Computed values

Formula & Case & Theory & Remark & Permeation activation energy EP (maximum along the most favorable pathway through the glass, measured from the free gas) [eV] & Overall diffusion barrier along the optimal minimum-energy path (MEP) through the glass, referenced to the lowest-energy site [eV] \\
\hline
organosilicate glass (SiCOH) with two methyl groups to three Si (modelled as Si27C18O45H54) & one HF molecule, at one cell's bottleneck, centred 2.43 Å from the nearest atom of the undisturbed glass, closest contact H to H 2.20 Å & PBE0-D3(BJ) on r2SCAN+rVV10 geometries & not checked against measurements; the glass is a bond-switching model; a lower path may be missing & -0.17 & 0.34 \\